Computed values

* tetragonal La₄CaN₄ (I4/m), (001) slab, 5.3 Å film: r²SCAN density of states within about 0.2 eV of the Fermi level 0.405 states/eV per atom
* monoclinic Cu₂Sb₂S₅ (C2/m), two-dimensional crystal, 2 layers: PBEsol+D3 density of states within about 0.2 eV of the Fermi level 0.560 states/eV per atom
* tetragonal Al₂GaMn (I4/mmm), (100) slab, 5.6 Å film: PBEsol density of states within about 0.2 eV of the Fermi level 0.586 states/eV per atom, largest spin moment on one atom 2.583 μB
* cubic Ir₃Cr (Pm-3m), (311) slab, 6.8 Å film: r2SCAN+rVV10 density of states within about 0.2 eV of the Fermi level 0.918 states/eV per atom, spin polarisation near the Fermi level 27.46 %, largest spin moment on one atom 3.277 μB
* SrPt3Si2 (P63/mmc), (10-10) surface, 3.6 Å film: r²SCAN density of states within about 0.2 eV of the Fermi level 0.681 states/eV per atom
* tetragonal RhCr₈ (I4/mmm), (101) slab, 10.8 Å film: r²SCAN density of states within about 0.2 eV of the Fermi level 0.980 states/eV per atom
* hexagonal Pd₃Pt (P-6m2), (11-20) slab, 5.5 Å film: optB88-vdW density of states within about 0.2 eV of the Fermi level 1.935 states/eV per atom
* tetragonal Sn₄Rh (I4₁/acd), (110) slab, 4.4 Å film: PBEsol density of states within about 0.2 eV of the Fermi level 0.482 states/eV per atom
* orthorhombic GaPd₂Y (Pnma), (110) slab, 7.6 Å film: WC density of states within about 0.2 eV of the Fermi level 0.533 states/eV per atom
* rhombohedral SnNiSb (R-3m), (0001) slab, 7.0 Å film: LDA density of states within about 0.2 eV of the Fermi level 0.644 states/eV per atom
* Zn₃Ti, thin (0001)-oriented layer, about 8 Å thick, with Cd for the outermost Zn: r²SCAN density of states within about 0.2 eV of the Fermi level 0.482 states/eV per atom, spin polarisation near the Fermi level 30.60 %, largest spin moment on one atom 1.369 μB
* monoclinic AgSbSe₃ (C2/m), (100) slab, 20.4 Å film: PBEsol density of states within about 0.2 eV of the Fermi level 0.525 states/eV per atom